1. PtPd$_2$Ni$_5$ (space group #25), point defect V$_\text{Ni}^{×}$ (site 4 of 5), 32-atom cell, from the pure elements: r2SCAN+rVV10 (remark: doubtful: it includes the strain energy of another functional's geometry) defect formation enthalpy ΔH$_f$ 1.12 eV
2. Zr$_4$Ru$_5$Ga (space group #123), point defect V$_\text{Ga}^{×}$, 40-atom cell, from the pure elements: SG4 (remark: doubtful: it includes the strain energy of another functional's geometry) defect formation enthalpy ΔH$_f$ 3.69 eV
3. In$_3$AlP$_2$As$_2$ (space group #5), point defect V$_\text{Al}^{×}$, 32-atom cell, from the pure elements: PET-OMAD-S+D3(BJ) (machine-learned potential) defect formation enthalpy ΔH$_f$ 3.88 eV
4. HfZr$_2$TaSe$_8$ (space group #12), point defect V$_\text{Se}^{×}$ (site 2 of 4), 24-atom cell, from the pure elements: r2SCAN+D3(BJ) defect formation enthalpy ΔH$_f$ 3.82 eV